According to DFT-r2SCAN, Sr2Zn2AsP2 (space group C2/m) has an electron DOS mass m_de of 1.2 m0, an effective DOS N_c (T = 300 K) of 3.5e+19 cm⁻³, an energy of the next conduction band above the lowest one of 0.16 eV, a m_h of 0.44 m0, a density of states effective mass of holes of 1.2 m0 and an effective density of states for holes at room temperature of 3.2e+19 cm⁻³.
At the r²SCAN+rVV10 level, C10H12N2O4S (space group P-1) shows an electric field gradient (EFG) V_zz at sulfur nuclei of -20.9 ×10²¹ V/m², a η_Q(S) of 0.97, a magnitude of C_Q(S) of 35.1 MHz and a highest NQR transition frequency for S of 20.1 MHz.
At the DFT-r2SCAN level, NiPd4 (space group I4/mmm) shows a ρ × λ (worst axis) of 11.3 ×10⁻¹⁶ Ω m² and a transport spin polarization of 15 %.
According to DFT-r2SCAN, As1 La2 P1 Pd6 (space group Pmmn) has a cell volume per atom of 20 Å³ per atom.
According to r²SCAN+rVV10, Ca2YSe3 (space group P-3m1) has a dip position in the reflection spectrum of 590 nm and a reflectivity at the dip of 4 %.
At the DFT-r2SCAN level, Al3 La2 Pd1 Pt4 (space group P-4m2) shows a mean Bader effective charge Q_B of La of 1.63 e, a mean Bader effective charge Q_B of Pd of -0.56 e, a mean Bader effective charge Q_B of Pt of -1.99 e and a mean Bader effective charge Q_B of Al of 1.76 e.
At the DFT-r2SCAN level, Cd1 O6 Pd1 Rh2 (space group Cmmm) shows a volume-normalised absorption cross-section of a small spherical particle in water over 400–700 nm of 9.2 μm²/μm³ and a volume-normalised absorption cross-section of a small spherical particle in water over 700–1350 nm of 8.2 μm²/μm³.
According to r²SCAN shifted to the HSE06 gap, HfSnSi2O7 (space group C2) has a refractive index at 589 nm at 22° to the c axis of 1.94, a refractive index n_b at 589 nm of 1.98 and a principal refractive index at 589 nm (11° from a) of 2.02.
At the DFT-HSE06 level, Al1 F6 In1 V1 (space group P312) shows a calculated E_g of 3.2 eV.
At the DFT-r2SCAN level, Ca2 Zn1 (space group C2/m) shows a modulus of rigidity of 9.2 GPa, an E of 24.5 GPa, a Poisson coefficient of 0.33, a mass density of 2.53 g cm⁻³, an incompressibility K of 23.9 GPa and an A^U of 3.2.
At the DFT-r2SCAN level, B10 Ru1 Th2 (space group Pbam) shows an electric field gradient (EFG) V_zz at thorium nuclei of 12.0 ×10²¹ V/m², a η_Q(Th) of 0.02, a magnitude of C_Q(Th) of 903 MHz, a highest NQR transition frequency for Th of 271 MHz, an electric field gradient (EFG) V_zz at ruthenium nuclei of -1.88 ×10²¹ V/m² and a η_Q(Ru) of 0.20.
According to DFT-r2SCAN, As1 K3 O3 Se1 (space group P21/m) has a K 3p electron count per atom (filled states) of 6.0, a centroid of the occupied K 3p PDOS (E_VBM = 0) of -12.41 eV, an As 4s electron count per atom (filled states) of 0.7, a centroid of the occupied As 4s PDOS (E_VBM = 0) of -8.29 eV, an As 4p electron count per atom (filled states) of 1.5 and a centroid of the occupied As 4p PDOS (E_VBM = 0) of -4.37 eV.